Calculated properties

YI3, Hf_Y in a sheet, 1 of 8 replaced by DFT (r2SCAN) => VBM depth below vacuum 4.22 eV
InSbO3 (R-3) by MACE-MPA-0+D3(BJ) (machine-learned potential) (remark: without LO-TO splitting) => highest-frequency Γ mode without LO–TO splitting 671 1/cm
Mg8SiSn3 (Pm-3m), In substituting for Sn, 1 in 6 by r2SCAN+SOC => theoretical energy separation between the highest filled and lowest empty states 0.000 eV
hexagonal LaB4C4 (P-6m2) by DFT (r2SCAN) => mean atomic volume 13.0 Å3/atom
monoclinic MgSiPAs (Cc), (010) slab, thickness t = 16.5 Å by DFT (r2SCAN) => theoretical minimum direct energy gap 1.253 eV
trigonal ordered GaSe0.625S0.375 (P3m1), Si_Ga (site 3 of 8), doped with 12.5% silicon by DFT (LDA) (remark: doubtful) => net spin magnetization integrated over the cell 0.225 μ_B, maximum spin magnetic moment on a single atom 0.084 μ_B
FeCoAl2 (Fm-3m), (110) surface, 10.0 Å film by DFT (r2SCAN) => D(E) averaged from about 0.2 eV below to about 0.2 eV above E_F 0.497 states/eV per atom, near-E_F spin polarization -36.12 %, maximum spin magnetic moment on a single atom 2.574 μ_B
Ta2W3Mo2 (C2/m), Hf substituting for Ta, 1 in 8 by SevenNet-0 (machine-learned potential) => substitution energy 0.47 eV
tetragonal Mg2AuAg (P4/mmm), Cd_Mg, 1 of 16 replaced by DFT (PBEsol) => substitution energy 0.49 eV
orthorhombic PtGeTe (Pca21), Pt_Ge^0, 24-atom supercell, referenced to the pure elements by hybrid DFT (HSE06) (remark: doubtful: it includes the strain energy of another functional's geometry) => defect formation energy 2.37 eV
monoclinic Cd3SeTe2 (Cc) by vdW-DF2 => theoretical widest DOS gap near the Fermi level E_F 0.312 eV, theoretical energy separation between the highest filled and lowest empty states 0.312 eV
hexagonal CrRh5 (P-62m) by hybrid DFT (HSE06) (remark: doubtful: it includes the strain energy of another functional's geometry) => formation energy from the elements 0.15 eV/atom